beta-gallia, substitutional aluminum impurity at the gallium site paired with an oxygen self-interstitial (Al_Ga–O_i), q = +1, S = 1/2, 6-fold coordinated Ga site with a mean O–Ga distance of 2.00 Å, approximate C1 symmetry; r2SCAN on HSE06 geometries; total spin-up minus spin-down population of the Al atoms 0.00 electrons; total spin-up minus spin-down population of the Ga atoms -0.01 electrons; total spin-up minus spin-down population of the O atoms 1.01 electrons
one Li atom on substrate-free monolayer 1H-TaS2 with one vacant Ta site; RPBE on rev-vdW-DF2 geometries (remark: not checked against measurements; a trap on the path costs more to leave); through-plane migration barrier across the sheet from the landing site 0.29 eV
MeNH2 adsorbed on bare TiN(100), coverage 0.86 × 10¹⁴ cm⁻², molecular state; rev-vdW-DF2 (remark: the same calculation in r2SCAN+rVV10 missed its lab check; the program warned about an electronic state); adsorption energy, negative when adsorption is favourable -1.02 eV
alpha-quartz silicon(IV) oxide (P3_221), substitutional beryllium impurity at the silicon site (BeSi), spin state with total moment 1 μB for defect charge +1 and 0 μB for defect charge 0; DD-r2SCAN (remark: the same atoms are lower as another defect; the spin is unsure; such barriers missed their lab check, and real ones can be far lower); E_b (Marcus), hole capture, q = 0 0.06 eV
the aqueous cleavage of the Ge-N bond of Ge(OH)3-NH2 (a cluster model of the oxidised surface of a nitride of Ge) by OH⁻, 3 further explicit waters, etchant at 1 mol/L, associative path; ωB97M-V/SMD//B3LYP-D4 (remark: this method missed its lab check); electronic complexation energy (reactant complex minus separated reactants) -80.7 kJ mol⁻¹; E_el(TS1) − E_el(separated reactants) for Ge–O bond formation with H transfer -44.0 kJ mol⁻¹; E_el(INT1, adduct) − E_el(separated reactants) -91.4 kJ mol⁻¹; E_el(TS2, H transfer) − E_el(separated reactants) -60.2 kJ mol⁻¹; ΔE_elec of INT2 (adduct) vs. separated reactants -86.7 kJ mol⁻¹; electronic energy of the third transition state (hydrogen transfer) with respect to the separated reactants -72.6 kJ mol⁻¹
gas-phase dissociation WCp(CO)2(NO) → WCp(CO)(NO) + CO; ωB97M-V//ωB97X-D3(BJ) (remark: not checked against measurements; a ground state's spin is unsure); BDE(0 K) 2.51 eV
freestanding ZrO2 membrane with (110) faces and 6 cation layers, derived from the tetragonal P42/nmc polymorph, clean surfaces, biaxial strain ε = -3%, indices of the 3.6 × 3.6 × 5.2 Å bulk cell; r2SCAN+rVV10 (remark: not checked against measurements; it may have no barrier to the lower form; only metastable; the k-mesh can miss a band edge); electron affinity E_vac − E_C (bulk E_C, avg. of both faces) 3.87 eV
amorphous In-Ga-Zn oxide (In:Ga:Zn = 1:1:2), O atom (bonded to 1 In and 3 Zn; 2.70 Å from the defect) at an O vacancy (charge +2; the missing O was bonded to 2 In and 2 Zn; nearest metals Zn at 2.1 Å, In at 2.1 Å, In at 2.5 Å, Zn at 2.7 Å and Zn at 3.3 Å); LAK on r2SCAN geometries (remark: such values missed their lab check; a learned potential made the glass); ¹⁷O NMR quadrupolar coupling parameter C_Q -1.88 MHz
SiH4 adsorption complex on hydroxylated wz-ZnO(10-10) (3.0 terminal OH/nm², 3.0 bridging OH/nm², 3.0 H2O/nm²), coverage 0.75 × 10¹⁴ cm⁻², molecular state; r2SCAN+rVV10 (remark: not checked against measurements); adsorption energy, negative when adsorption is favourable -0.32 eV
Te-substituted Pca2₁ HfO2, 3.12% of cation sites, stress-free, single Hf31TeO64 special quasirandom structure, collective polarization reversal through the nonpolar tetragonal intermediate; DFT-PBEsol (remark: the same calculation in r2SCAN+rVV10 missed its lab check; real films switch at far lower fields); intrinsic coercive field from the maximum slope of the switching path, forward 21.5 MV/cm; intrinsic E_c from the steepest slope of the path (backward) 21.5 MV/cm
elemental tantalum (Im-3m), substitutional lithium (LiTa); DFT-r2SCAN (remark: the same calculation in PBEsol missed its lab check); diagonal component of the isotropic elastic dipole tensor, P_11 = P_22 = P_33 (positive for lattice expansion) -3.9 eV
a shorted capacitor of polar (Pca21) ZrO2 (001) between Si-ended NiSi2(001) electrodes, 8 cation planes thick, fluorite-type NiSi2 strained to fit the film, abrupt single-domain model, polarization counted from cubic fluorite, planes counted from the interface that the polarization points away from; r2SCAN+rVV10 (remark: not checked against measurements; the electrode is strained by up to 5.8%; an electrode reconstructed); LDOS at E_F (cation plane 7) 0.0082 per eV per cation; LDOS at E_F (cation plane 8) 0.11 per eV per cation